Ag₇ZnF₁₂ (space group R3̄, No. 148)
functional: DFT (r2SCAN)
average on-site force constant of Ag: 120 N/m
average on-site force constant of Zn: 168 N/m
average on-site force constant of F: 65 N/m

Li₂CeP₂ (space group P3̄m1, No. 164)
functional: DFT (r2SCAN)
average on-site force constant of Li: 43 N/m
average on-site force constant of Ce: 155 N/m
average on-site force constant of P: 100 N/m

syngenite K₂Ca(SO₄)₂·H₂O
functional: DFT (r2SCAN)
average on-site force constant of K: 39 N/m
average on-site force constant of Ca: 114 N/m
average on-site force constant of H: 265 N/m
average on-site force constant of S: 1248 N/m
average on-site force constant of O: 377 N/m

TiAuIn (space group F-43m)
functional: DFT (r2SCAN)
average on-site force constant of Ti: 124 N/m
average on-site force constant of Au: 172 N/m
average on-site force constant of In: 140 N/m

CuAl2-type Zr₂Fe
functional: DFT (r2SCAN)
average on-site force constant of Zr: 94 N/m
average on-site force constant of Fe: 90 N/m

Pr2O3 (space group Ia-3)
functional: DFT (r2SCAN)
average on-site force constant of Pr: 217 N/m
average on-site force constant of O: 135 N/m

cubic potassium hexafluoromanganate(IV)
functional: r2SCAN+U
average on-site force constant of K: 33 N/m
average on-site force constant of Mn: 691 N/m
average on-site force constant of F: 142 N/m

wolframite-type MgWO4 (space group P2/c)
functional: DFT (r2SCAN)
average on-site force constant of Mg: 143 N/m
average on-site force constant of W: 776 N/m
average on-site force constant of O: 273 N/m

ordered Sr₀.₂₅Ca₀.₇₅Se (space group P4/mmm, No. 123)
functional: r2SCAN+rVV10
average on-site force constant of Sr: 103 N/m
average on-site force constant of Ca: 72 N/m
average on-site force constant of Se: 84 N/m

Cu2NiF5 (space group Cmcm)
functional: r2SCAN+U
average on-site force constant of Cu: 124 N/m
average on-site force constant of Ni: 227 N/m
average on-site force constant of F: 96 N/m

CdInAsS (space group R3m, No. 160)
functional: r2SCAN+rVV10
average on-site force constant of Cd: 84 N/m
average on-site force constant of In: 149 N/m
average on-site force constant of As: 162 N/m
average on-site force constant of S: 113 N/m

ordered Sr₀.₇₅Ca₀.₂₅Se (space group Cmmm, No. 65)
functional: r2SCAN+rVV10
average on-site force constant of Sr: 83 N/m
average on-site force constant of Ca: 64 N/m
average on-site force constant of Se: 78 N/m

Fe2P-type barium chloride
functional: r2SCAN+rVV10
average on-site force constant of Ba: 74 N/m
average on-site force constant of Cl: 49 N/m

Li₃SbS₃ (lithium thioantimonite) (space group Pna2₁, No. 33)
functional: DFT (r2SCAN)
average on-site force constant of Li: 37 N/m
average on-site force constant of Sb: 179 N/m
average on-site force constant of S: 100 N/m

Na₂TeO₄ (sodium tellurate) (space group Pbcn, No. 60)
functional: DFT (r2SCAN)
average on-site force constant of Na: 63 N/m
average on-site force constant of Te: 738 N/m
average on-site force constant of O: 227 N/m

GdYScSbO₇ (space group Imma, No. 74)
functional: DFT (r2SCAN)
average on-site force constant of Gd: 178 N/m
average on-site force constant of Y: 192 N/m
average on-site force constant of Sc: 250 N/m
average on-site force constant of Sb: 623 N/m
average on-site force constant of O: 207 N/m